Crystal; Symmetry; Case; Functional; Calculated band gap [eV]
Hf3Pt2PdAl3; P-62m; -; DFT (LDA); 0.00
Cu2 Hf1 S1 Se2; C2/m; +1.2% uniaxial strain along [010]; hybrid DFT (HSE06); 1.60